DFT results

CuInSbO4 [Imma] was studied in LDA+U, where its mean density of states in a window of roughly ±0.4 eV centred on E$_{F}$ equals 0.226 states/eV per atom.